Simulation summary

crystal	symmetry	case	measured	method	remark	electron effective mass [m0]
Li2NbVF6	R3	+2.25% shear strain between [0001] and [11-20]	-	LDA	doubtful	2.23
GeSi3O8	C2	-	-	mBJ	-	0.87
moissanite-6H (carborundum)	-	-	electron mass = 0.69 m_e (6H)	PBEsol	-	0.49
Ge5Si9	Cm	-	-	PBE	-	0.26
Al3P2As	I-4m2	-	-	MS2	doubtful	0.33
LiAgH2	Pmn21	-	-	PBE	-	0.59
BaMgOSe	Pm	-	-	PBE	-	0.38
lead niobate	R3	-1% biaxial strain in the (0001) plane	-	PBEsol	doubtful	4.65